First-principles data

Task: estimate the r2SCAN result for CaAgO2 [Cmce, no. 64].
Answer: bulk modulus 101 GPa

Q: What does r2SCAN give for barium tellurite [P41, no. 76]?
A: The bulk modulus is 32 GPa.

Task: estimate the r2SCAN result for Hf5N4 [I4/m, no. 87].
Answer: bulk modulus 241 GPa

Q: What does r2SCAN give for Hf3BeB4C [P-6m2, no. 187]?
A: The bulk modulus is 247 GPa.

Task: estimate the r²SCAN+rVV10 result for Ag2HgZn2 [I4/mmm, no. 139].
Answer: bulk modulus 100 GPa

Q: What does r²SCAN+rVV10 give for strontium cyanamide [Pnnm, no. 58]?
A: The bulk modulus is 63 GPa.

Q: What does r2SCAN give for Mg3Ta3W2Au4 [P4/mmm, no. 123]?
A: The bulk modulus is 140 GPa.

Task: estimate the r2SCAN result for Zr2V3Ni [R-3m, no. 166].
Answer: bulk modulus 125 GPa